Q: What does r2SCAN meta-GGA give for CN3Zr4 (R-3m)?
A: The 450 nm reflectance is 18 %, the 550 nm reflectance is 68 %, the 633 nm reflectance is 88 % and the 650 nm reflectance is 89 %.